crystal; space group; system; functional; remark; result
AcAg2BSe3S; P1, #1; -; r2SCAN; -; energy of formation -0.90 eV/atom
NaCl-type gallium mononitride; -; +4.5% biaxial strain in (110), no Poisson relaxation; HSE06; -; "mean distance to the nearest neighbour 2.152 Å; shortest distance from N to its first shell of neighbours 2.152 Å; longest distance from N to its first shell of neighbours 2.199 Å"
SrIrRhS6; P312, #149; -; PBEsol; -; energy of formation -0.57 eV/atom
Ca2La4Sn2PN; I4/mmm, #139; -; SevenNet-l3i5 (machine-learned potential); -; lowest optical phonon at the zone centre (negative if imaginary) -49.21 cm⁻¹
Au4O3; I41/amd, #141; -; r2SCAN+D3(BJ)-ATM; -; volume 16.4 Å³/atom
Ti2MoNi; P4/mmm, #123; -; PBEsol; doubtful; mean Fermi velocity 2.769 10⁵ m/s
Cu2CdGeS2Se2; C2, #5; -; r2SCAN; -; mean electron mass 0.08 m_e
AgAuO2; Pmmm, #47; -; LDA; -; energy of formation -0.29 eV/atom
Fr2PbCl4; I4/mmm, #139; -; PET-MAD-S 1.6 (machine-learned potential); -; lowest optical phonon at the zone centre (negative if imaginary) 22.86 cm⁻¹
BaSr2Pb3Se6; C2/m; -; PET-MAD-S 1.6 (machine-learned potential); -; "shear modulus (Hill average) 27.24 GPa; Young's modulus (Hill average) 68.09 GPa; highest zone-centre vibration of the computed cell 147.4 cm⁻¹; Poisson's ratio (Hill average) 0.249; longitudinal speed of sound in a polycrystal 3.614 km/s; transverse speed of sound in a polycrystal 2.088 km/s"
PbTi2O5; Pmmn; -; PET-MAD-S 1.6 (machine-learned potential); -; "shear modulus (Hill average) 35.77 GPa; Young's modulus (Hill average) 87.94 GPa; Poisson's ratio (Hill average) 0.229; longitudinal speed of sound in a polycrystal 4.130 km/s; transverse speed of sound in a polycrystal 2.447 km/s; elastic Debye temperature 340.5 K"
LaAg3Ga; I4mm; -; PBEsol; without LO-TO splitting; top optical phonon 204 cm-1